With HISS, we obtain for an N vacancy with added O near the interface of Si3N4 on the polar faces of GaN (depth 1.4 Å in a-Si3N4 from interface 2 with the N face (000-1) of GaN) (remark: one site in one model; shallow levels aren't counted) a stable charge with the Fermi level at the VBM of GaN of 1 e and a stable charge with the Fermi level at the CBM of GaN of -1 e.